First-principles data

| crystal | symmetry | case | theory | result |
|---|---|---|---|---|
| CrZn2S4 | I-42m | - | PBEsol+DMFT | largest screened d-shell local moment in the paramagnetic phase 2.067 μB; maximum instantaneous local moment of a d shell 2.526 μB |
| Ag2Cu2Rh3 | Amm2 | - | DFT (PBEsol) | formation enthalpy 0.15 eV/atom |
| PdCo3Pt | Imm2 | - | hybrid DFT (HSE06) | density of states N(E) averaged over approximately EF ± 0.2 eV 0.347 states/eV per atom; spin polarization near the Fermi level -39.61 %; largest local spin magnetic moment μ_spin 2.313 μB |
| Hg2Mn2OF6 | Fd-3m | - | PBE+U | V/N 14.6 Å³/atom |
| RhPdAs | P4/nmm | +0.8% uniaxial strain along [100] | vdW-DF-cx | density of states N(E) averaged over approximately EF ± 0.2 eV 0.148 states/eV per atom |
| HfCdF6 | R-3 | at 6 GPa | hybrid DFT (HSE06) | V/N 13.6 Å³/atom |
| FeCo2Ni9 | P4/mmm | - | SevenNet-0 (machine-learned potential) | bulk modulus B0 190 GPa |
| Zr2Sn | P4/nmm | on the lattice of Zr2Ge | DFT (PBEsol) | density of states N(E) averaged over approximately EF ± 0.2 eV 0.568 states/eV per atom; Voigt–Reuss–Hill shear modulus 42.36 GPa; Hill-averaged Young's modulus 117.9 GPa; C11 197.1 GPa; C12 188.0 GPa; C13 133.2 GPa |